With r²SCAN+D3(BJ), we obtain for CCl$_2$F$_3$I (Cmce, orthorhombic) (+2.4% [001] uniaxial strain) a hole mass (harmonic mean over directions) of 1.385 m_e, an energy relative to the unstrained cell of 0.383 meV/atom and a uniaxial stress, positive in tension of 0.242 GPa.
Calculations on Ba$_2$Bi$_2$O$_5$ (P2$_1$/c, monoclinic) (-0.75% [010] uniaxial strain) with r2SCAN meta-GGA yield a hole mass (harmonic mean over directions) of 1.455 m_e, an energy relative to the unstrained cell of 0.254 meV/atom and a uniaxial stress, positive in tension of -0.579 GPa.
With r²SCAN+rVV10, we obtain for Si$_2$H$_2$Cl$_4$ (P2$_1$/c, monoclinic) (uniaxial [001] strain of +1.5%, laterally clamped) (remark: doubtful) a hole mass (harmonic mean over directions) of 6.704 m_e.
With DFT-LDA, we obtain for NiAs-type magnesium telluride (P6$_3$/mmc, hexagonal) (+4.5% equibiaxial strain in (0001)) a hole mass (harmonic mean over directions) of 0.203 m_e, an energy relative to the unstrained cell of 32.08 meV/atom and a mean in-plane stress, positive in tension of 4.203 GPa.
With SCAN+rVV10, we obtain for Ca$_2$YSbO$_6$ (Fm$\bar{3}$m, cubic) a hole mass (harmonic mean over directions) of 1.334 m_e and a median energy of the optical transitions of 9.238 eV.
With r2SCAN meta-GGA, we obtain for tetragonal calcium titanate perovskite (+0.75% [110] uniaxial strain) (remark: doubtful) a hole mass (harmonic mean over directions) of 1.934 m_e.
With r²SCAN+rVV10, we obtain for AgPbSeF (P4/nmm, tetragonal) (-1% equibiaxial strain in (001)) a hole mass (harmonic mean over directions) of 0.657 m_e.
Calculations on Ti2Si5C7 (R3m) (-2.25% biaxial strain in the (0001) plane) with DFT (PBEsol) yield a hole mass (harmonic mean over directions) of 0.856 m_e, an energy relative to the unstrained cell of 17.48 meV/atom and a mean in-plane stress, positive in tension of -11.62 GPa.
Calculations on Be4Mg2SeTe5 (Cm) with r2SCAN meta-GGA (remark: doubtful) yield a hole mass (harmonic mean over directions) of 0.398 m_e.
With GLLB-SC, we obtain for B$_3$P$_2$As (Pmm2, orthorhombic) a hole mass (harmonic mean over directions) of 0.274 m_e.
With HSE06 hybrid DFT, we obtain for Cs2GeCl5Br (I4mm) (remark: doubtful) a hole mass (harmonic mean over directions) of 1.720 m_e.
Calculations on LaGaOSe$_2$ (P4/nmm, tetragonal) with MGGAC yield a hole mass (harmonic mean over directions) of 0.575 m_e.
With DFT (PBEsol), we obtain for AgGaS$_2$ (silver gallium sulfide) (R$\bar{3}$m, rhombohedral) a hole mass (harmonic mean over directions) of 0.557 m_e.
With DFT (PBEsol), we obtain for K2HgSnSe4 (I-42m) a hole mass (harmonic mean over directions) of 0.900 m_e, a shear modulus (Hill average) of 11.74 GPa, a Young's modulus (Hill average) of 29.90 GPa, an elastic constant C11 of 38.06 GPa and an elastic constant C12 of 13.03 GPa.
With r2SCAN meta-GGA, we obtain for BiAsTe (Pnma, orthorhombic) (remark: doubtful) a hole mass (harmonic mean over directions) of 0.205 m_e.
Calculations on GaAlSe3 (Cmc21) with r²SCAN+D3(BJ) yield a hole mass (harmonic mean over directions) of 0.695 m_e.